Calculated properties

Task: estimate the DFT-PBEsol result for the neutral lanthanum vacancy (V_La) in RuLa2SrO6 (space group R-3) (30-atom cell, from the pure elements).
Answer: defect formation enthalpy ΔH_f 6.9 eV

Task: estimate the AM05 result for a neutral magnesium-on-calcium antisite (Mg_Ca) in RhMg2Ca (space group Pnma) (32-atom cell, from the pure elements) (remark: doubtful: it includes the strain energy of another functional's geometry).
Answer: defect formation enthalpy ΔH_f 0.5 eV

Task: estimate the MS1 result for a neutral silver-on-vanadium antisite (Ag_V) in VCu2AgSe4 (space group P-42m) (32-atom cell, from the pure elements) (remark: doubtful: it includes the strain energy of another functional's geometry).
Answer: defect formation enthalpy ΔH_f 4.7 eV

Q: What does PET-MAD-S 1.6 (machine-learned potential) give for GaIn4Te3Se2(010) surface (space group R3m) (6.3 Å film)?
A: The surface energy σ is 0.3 J/m².

Q: What does DFT-r2SCAN give for the neutral nickel vacancy (V_Ni) (next to 4 Fe, 4 Ni and 4 Pt) in Ni3Pt3Fe2 (space group I4122) (32-atom cell)?
A: The mean density of states in a window of roughly ±0.4 eV centred on E_F is 0.583 states/eV per atom, the spin polarization P close to the Fermi level is -50.43 %, the total spin magnetic moment of the cell is 40.28 μ_B and the largest atomic spin magnetic moment is 3.448 μ_B.

Q: What does DFT-PBEsol give for a gallium atom occupying an indium lattice site (Ga_In) in In2Pd4Mg3 (space group P-3m1) (1 in 8)?
A: The mean density of states in a window of roughly ±0.4 eV centred on E_F is 0.371 states/eV per atom.

Task: estimate the DFT-HSE06 result for a (100) film of Pd2In3 (about 11 Å thick).
Answer: workfunction 4.5 eV

Task: estimate the rev-vdW-DF2 result for the neutral iridium vacancy (V_Ir) (site 2 of 3) in Ir5Sc2B4 (space group Fmmm) (33-atom cell, from the pure elements) (remark: doubtful: it includes the strain energy of another functional's geometry).
Answer: defect formation enthalpy ΔH_f 2.4 eV